Computed values

- Be2GaPN4 in P2, #3, no spin: r2SCAN meta-GGA density 4.15 g/cm³, cohesive energy 4.97 eV/atom